First-principles data

With HISS, we obtain for near-interfacial V_O defect with one F atom added, a-Al2O3 on a-SiO2 (1.7 Å from interface 1 on the amorphous SiO2 side) (remark: one site in one model; includes a wider rearrangement of the stack; the same calculation in HSE06 missed its lab check) a defect level (+1/-1) above E_V of a-Al2O3 of 5.45 eV.